Calculated properties

According to ωB97X-D3(BJ), the oxidative addition Ru(CO)3(g) + H2S(g) → RuH(SH)(CO)3(g) has a Hirshfeld charge of Ru in the first reactant of 0.20 e, a length of the sulfur–hydrogen bond that reacts in the second reactant of 1.34 Å, a Mayer bond order of the reacting S-H bond in the second reactant of 0.99 and a Hirshfeld charge at the S center of the second reactant of -0.13 e.

At the ωB97X-V level, the gas-phase oxidative addition Ru(cymene) + PH3 → RuH(cymene)(PH2) (cymene: p-cymene) shows a Hirshfeld charge of Ru in the first reactant of 0.19 e.